Computed values

Calculations on (Mg, Ti)-codoped w-AlN with Mg on 16.7% and Ti on 16.7% of cation sites ((0001) film at -3% biaxial strain, one quasi-random Al32Mg8Ti8N48 cell, uniform polarization reversal through the layered hexagonal structure) with r2SCAN+rVV10 yield a mean anion displacement between the two polarization states, relative to the cations of 1.277 Å and a mean effective charge of an anion over its switching displacement of -2.91 e.
Calculations on Mg,Nb-codoped polar orthorhombic HfO2 (Pca2₁) with 6.25% Mg and 12.5% Nb on the cation sites (stress-free, one quasi-random Hf26Nb4Mg2O64 cell, uniform polarization reversal with the polar and spacer layers swapping roles) with r2SCAN+rVV10 yield a mean anion displacement between the two polarization states, relative to the cations of 0.555 Å and a mean effective charge of an anion over its switching displacement of -1.98 e.